YVGe (yttrium vanadium germanide) (space group P4/nmm, No. 129) / DFT (r2SCAN) / hydrostatic bulk modulus: 101 GPa